DD-r2SCAN run on α-quartz silica, Cu interstitial (Cu_i), spin magnetic moments of 1 and 0 μB in charge states 0 and -1, respectively, metastable in charge state -1 (remark: one charge is never the lowest (negative U)) finished: mass-weighted lattice relaxation ΔQ between the 0 and -1 charge states = 3.02 amu^½ Å, ΔR_max between charge states 0 and -1 = 0.28 angstrom
HSE06 run on hafnium oxide (Pca21), Ti dopant on a Hf site (TiHf), total spin moment of 2 μB in the +2 charge state and 1 μB in the +1 charge state (remark: the same atoms are lower as another defect) finished: mass-weighted lattice relaxation ΔQ between the +2 and +1 charge states = 3.48 amu^½ Å, ΔR_max between charge states +2 and +1 = 0.17 angstrom
r²SCAN run on β-silicon nitride, O dopant on a N site (ON), N site surrounded by 3 Si atoms averaging 1.74 Å away, m_tot(q = -2) = 1 μB, m_tot(q = -3) = 0 μB, q = -2 not in its ground-state configuration (remark: it has rearranged away from the named sites; one charge is never the lowest (negative U)) finished: mass-weighted lattice relaxation ΔQ between the -2 and -3 charge states = 1.42 amu^½ Å, ΔR_max between charge states -2 and -3 = 0.18 angstrom
DD-r2SCAN run on diamond cubic silicon (Fd-3m), Ge–vacancy pair (GeSi–VSi), spin magnetic moments of 0 and 1 μB in charge states 0 and -1, respectively, metastable in charge state -1 (remark: the spin is unsure) finished: mass-weighted lattice relaxation ΔQ between the 0 and -1 charge states = 3.05 amu^½ Å, ΔR_max between charge states 0 and -1 = 0.24 angstrom
HSE06 run on 4H-silicon carbide (P63mc), Cl–vacancy defect pair (ClC–VC), kk configuration on C sites, total magnetic moment 0 μ_B for q = +3 and 1 μ_B for q = +2, metastable configuration for q = +3 finished: mass-weighted lattice relaxation ΔQ between the +3 and +2 charge states = 1.82 amu^½ Å, ΔR_max between charge states +3 and +2 = 0.25 angstrom